SevenNet-0 (machine-learned potential) predicts that Ta₃VC₄ [#221] has an E_form of -0.54 eV per atom.

GGA-PBE gives Ba3HfTi2O9 [Pmm2] a unit cell dimension a of 4.086 Å, a lattice parameter b of 12.13 Å, a cell length c of 4.183 Å, a crystallographic density D_x of 6.650 g cm⁻³ and an average distance from each atom to its closest neighbor of 2.129 Å.

HSE06@PBE gives SnSiC₂ [#115] a calculated band gap of 1.90 eV.

HSE06@PBE predicts that SnGe₂SiO₈ [#35] (ε_biax = +1% in the (001) plane) has a calculated E_g (direct) of 3.103 eV.

PBE+D3(BJ) predicts that a sheet of Al₄TeSe₂S (ε_biax = +3% in plane) (remark: doubtful) has a VBM depth below vacuum of 5.64 eV.

MACE-MPA-0 (machine-learned potential) predicts that Ge2N2O [Cmc21] has a G_Hill of 50.53 GPa, an E_Hill of 125.6 GPa, a Poisson's ratio from the Hill-averaged bulk and shear moduli of 0.243, a v_L (polycrystal) of 5.787 km/s, an isotropic aggregate V_S of 3.373 km/s and a Debye characteristic temperature from elastic data of 460.5 K.

GGA-PBEsol predicts that WReO6 [P4/mmm] has a cell volume per atom of 13.6 Å3/atom.

GGA-PBE gives NiFe [#8] (ε_biax = +2% in the (001) plane) a unit cell dimension a of 8.220 Å, a lattice parameter b of 3.616 Å, a cell length c of 6.939 Å, a crystallographic density D_x of 8.243 g cm⁻³, an average distance from each atom to its closest neighbor of 2.472 Å and a shortest Fe nearest-neighbour distance of 2.453 Å. In experiments on unstrained NiFe (tetrataenite, P4/mmm), the density is 8.28 g/cm³.

GGA-PBE predicts that HfZr2TiSi4 [Pm] (+2% uniaxial strain along [001]) has a cell volume per atom of 17.1 Å3/atom.

SevenNet-0 (machine-learned potential) predicts that NbSi₇C₈ [#8] has an E_form of -0.20 eV per atom.

LDA (VWN) gives Ta₃NbTi₂C₆ [#5] (under an applied pressure of 20 GPa) a calculated band gap of 0.00 eV.

GGA-PBEsol gives CdZn₃O₄ [#8] a unit cell dimension a of 12.17 Å, a lattice parameter b of 3.302 Å, a cell length c of 5.754 Å, a crystallographic density D_x of 6.048 g cm⁻³, an average distance from each atom to its closest neighbor of 1.992 Å and a conventional unit cell angle β of 117.7 deg.

r²SCAN gives MoSn3S8 [R-3m] (+2.4% biaxial strain in the (0001) plane) a cell volume per atom of 24.2 Å3/atom.

GGA-PBE gives MgSbF₅ [#14] a shortest Sb nearest-neighbour distance of 2.028 Å and a longest Sb bond length in the first coordination shell of 2.344 Å.

PET-OMAD-S (machine-learned potential) gives In₄AlAsSb₄ [#99] an E_form of 0.09 eV per atom.

r²SCAN predicts that delta-HfN (ε_biax = -1.5% in the (001) plane) has a crystallographic density D_x of 14.27 g cm⁻³, an average distance from each atom to its closest neighbor of 2.222 Å, a shortest Hf nearest-neighbour distance of 2.222 Å, a longest Hf bond length in the first coordination shell of 2.269 Å and a lattice strain perpendicular to the (001) planes of 0.590 %. When unstrained HfN (Fm-3m) is measured, the density is 14 g/cm³.